Crystal	Case	Functional	Remark	ΔV_dopant (electron energy, SiO2 − Si) [eV]
Ga in place of Si at the interface of SiO2 on Si(001), abrupt model	1.69×10¹⁴ per cm²	HSE06	a nearly equal site gives another shift; includes band bending; an idealized interface; this method failed its lab check	0.26
Si(001)/SiO2 interface with interstitial Li, abrupt model	impurity sheet density 1.69×10¹⁴ cm⁻²	r2SCAN	includes band bending; a lone dopant may differ; an idealized interface; this method failed its lab check	-2.29